Calculated properties

When In substituting for V in B2 VRu (Pm-3m) (12.5% In) is calculated with HSE06, the density of states within about 0.4 eV of the Fermi level is 0.437 states/eV per atom, the spin polarisation near the Fermi level is 74.78 %, the net spin moment of the cell is 6.159 μB and the largest spin moment on one atom is 1.550 μB.